## Ba2CuF6 (No. 139)
r²SCAN results
shear modulus: 28.2 GPa
Young's modulus: 74.2 GPa
Poisson ratio: 0.32
density: 5.60 g/cm³
hydrostatic bulk modulus: 67.1 GPa
universal anisotropy index: 0.21

## CuPtPS2 (No. 36)
r²SCAN results
shear modulus: 56.2 GPa
Young's modulus: 147 GPa
Poisson ratio: 0.31
density: 7.08 g/cm³
hydrostatic bulk modulus: 129 GPa
universal anisotropy index: 0.59

## HfTiInAl (P4mm)
r²SCAN results
shear modulus: 63.4 GPa
Young's modulus: 160 GPa
Poisson ratio: 0.26
density: 8.15 g/cm³
hydrostatic bulk modulus: 109 GPa
universal anisotropy index: 0.39

## CoMnP2O7 (No. 1)
r2SCAN+U results
shear modulus: 54.0 GPa
Young's modulus: 143 GPa
Poisson ratio: 0.32
density: 3.90 g/cm³
hydrostatic bulk modulus: 130 GPa
universal anisotropy index: 0.89

## In7GaO12 (No. 15)
r²SCAN results
shear modulus: 67.5 GPa
Young's modulus: 179 GPa
Poisson ratio: 0.33
density: 6.98 g/cm³
hydrostatic bulk modulus: 172 GPa
universal anisotropy index: 0.00

## BaNbO2(AsO4) (No. 14)
r²SCAN results
shear modulus: 27.5 GPa
Young's modulus: 72.3 GPa
Poisson ratio: 0.31
density: 4.74 g/cm³
hydrostatic bulk modulus: 59.0 GPa
universal anisotropy index: 1.3

## BaIrGe2 (Cmcm)
r²SCAN results
shear modulus: 22.4 GPa
Young's modulus: 61.2 GPa
Poisson ratio: 0.37
density: 8.60 g/cm³
hydrostatic bulk modulus: 74.0 GPa
universal anisotropy index: 7.2

## BiCO3 (No. 166)
r2SCAN+rVV10 results
shear modulus: 25.8 GPa
Young's modulus: 67.9 GPa
Poisson ratio: 0.32
density: 6.72 g/cm³
hydrostatic bulk modulus: 44.5 GPa
universal anisotropy index: 6.9